Computed values

Compound	Space group	System	Functional	Remark	Quadrupole coupling eQVzz/h of ⁷³Ge [MHz]	Net spin on the atom (in its Voronoi cell) [electrons]
alpha-quartz GeO$_{2}$	P3$_{1}$21, No. 152	Ge-site Ti, charge +1, spin 1/2, about C1 symmetry, nucleus: Ge with 4 O at 1.73 to 1.75 Å, 3.64 Å from the atom with the most spin	PBEsol on HSE06 geometries	a lower, rearranged state exists	-14.4	0.000